Computed values

gallium–molybdenum neutral-atom pair in isolation, lowest state found, E(AB) − E(A) − E(B) / scalar-relativistic PBE0 (remark: not checked against measurements) / V(r = 2.2 Å): -0.390 eV / V(r = 2.4 Å): -0.843 eV